1. AlBAsSb (R3m): GGA-PBEsol (remark: metallic, and in good metals electrons carry most of the heat; the lattice part leaves out scattering by electrons, so may be too high) lowest optical phonon at the zone centre (negative if imaginary) 56.07 cm⁻¹, mean lattice thermal conductivity at 300 K 7.173 W/(m K), lattice thermal conductivity across the c axis at 300 K 6.840 W/(m K), lattice thermal conductivity along the c axis at 300 K 7.840 W/(m K), mean lattice thermal conductivity at 300 K with a single isotope of each element 7.247 W/(m K)